According to AM05, rutile GeO2 (+2% strain along [001], no Poisson relaxation) has a strain energy Es of 5.592 meV atom⁻¹ and a σ_uniaxial (tensile > 0) of 9.883 GPa.